Task: estimate the HSE06 result for Cd5Zn3Se4Te4 [R3m].
Answer: calculated min. direct gap 0.874 eV

Task: estimate the r2SCAN+D3(BJ)-ATM result for Sr2RuH6 [Fm-3m].
Answer: calculated min. direct gap 2.643 eV